crystal  space group  functional  result
GaAl2AsSb2  Cm  PBEsol  atomic volume 26.7 Å^3/atom
In4GaAsSb4  R-3m  AM05  DOS near E_F (about ±0.2 eV) 0.600 states/eV per atom